DFT results

Within DFT-PBEsol, a (001) thin film of LiCaAs (lithium calcium arsenide) (thickness ≈ 8 Å, Cd substituted for the outermost Ca) is found to have an ionization potential of 3.99 eV.